First-principles data

With LAK on r2SCAN geometries, we obtain for an O atom (bonded to 1 In, 1 Ga and 1 Zn; to 1 In, 1 Ga and 2 Zn without the defect; 3.49 Å from the defect) at interstitial H (charge +1; as a hydroxyl; nearest metals Zn at 2.3 Å, Ga at 2.5 Å, In at 2.6 Å, Zn at 2.8 Å and In at 2.9 Å) in amorphous InGaZnO4 of low density (5.53 g/cm³) (remark: such values missed their lab check; a learned potential made the glass) a ¹⁷O NMR quadrupolar coupling parameter C_Q of 4.05 MHz. Calculations on an O atom (bonded to 2 In and 1 Ga at 1.93 to 2.17 Å) in amorphous In-Ga-Zn oxide (In:Ga:Zn = 2:2:1) (defect-free, quenched sample 6) with LAK on r2SCAN geometries (remark: such values missed their lab check; a learned potential made the glass) yield a ¹⁷O NMR quadrupolar coupling parameter C_Q of 4.62 MHz.